According to r2SCAN meta-GGA, MgTi4N5 [No. 87] has a net magnetization of 0.00 μB/atom. At the r2SCAN+rVV10 level, MgHgSnSe4 [I-4] shows a net magnetization of 0.00 μB/atom. At the r2SCAN+rVV10 level, NbIn15As16 [No. 217] (remark: the magnetic order is undecided) shows a net magnetization of 0.06 μB/atom. At the r2SCAN+D4 level, rhombohedral bismuth selenide shows a net magnetization of 0.00 μB/atom. At the r2SCAN+rVV10 level, Cu8Hg4AuSi3Te8Se8 [No. 5] shows a net magnetization of 0.00 μB/atom. According to r2SCAN meta-GGA, TaMnRu2 [No. 225] has a net magnetization of 0.00 μB/atom. According to r2SCAN+rVV10, K2InBi [No. 57] has a net magnetization of 0.00 μB/atom. At the r2SCAN meta-GGA level, CaBi2O4 [No. 15] shows a net magnetization of 0.00 μB/atom. At the r2SCAN+U level, Y2MnSe4 [Fd-3m] shows a net magnetization of 0.00 μB/atom. At the r2SCAN meta-GGA level, BaLa2MgO5 [No. 140] shows a net magnetization of 0.00 μB/atom. At the r2SCAN+rVV10 level, thortveitite-type Cd2As2O7 [C2/m] shows a net magnetization of 0.00 μB/atom. According to r2SCAN meta-GGA, Si31O60(AsO4) [No. 5] (remark: the magnetic order is undecided) has a net magnetization of 0.01 μB/atom. According to r2SCAN meta-GGA, Yb2AlSi2 [No. 127] has a net magnetization of 0.00 μB/atom. At the r2SCAN meta-GGA level, Y2Pd2Ge3 [Cmcm] shows a net magnetization of 0.00 μB/atom. At the r2SCAN meta-GGA level, PtICl [No. 2] shows a net magnetization of 0.00 μB/atom. At the r2SCAN+U level, MnTi7Si8O28 [No. 1] shows a net magnetization of 0.00 μB/atom.